DFT results

(101)-oriented alpha-cristobalite SiO2 with 4.9 Q3 Si-OH surface sites per nm², band of the Hf-O stretch of O bonded to C and Hf (mixed with the O-C stretch of CH3 bonded to O; 2 modes per cell) at the reacting site before the step O-Hf(OMe)3* → O-HfH(OMe)2* + H2C=O (earlier: Hf(OMe)4 monomer binds at O-H and loses OMe as MeOH), cell area 1.6 nm²; PBEsol (remark: not checked against measurements; less sure, as it couples to atoms that were held; rough, from few k-points); infrared intensity (per cell, summed over both in-plane directions) 84 km/mol